Simulation summary

With LAK on r2SCAN geometries, we obtain for an O atom (bonded to 1 In and 2 Zn; 1.84 Å from the defect) at interstitial H (charge +1; as a hydroxyl; nearest metals Zn at 2.5 Å, Ga at 2.6 Å, Zn at 2.6 Å, In at 2.6 Å and In at 2.8 Å) in reduced-density amorphous InGaZnO₄ (ρ = 4.75 g cm⁻³) (remark: such values missed their lab check; a learned potential made the glass) an electric quadrupole coupling constant C_Q of the O-17 nucleus of 3.07 MHz.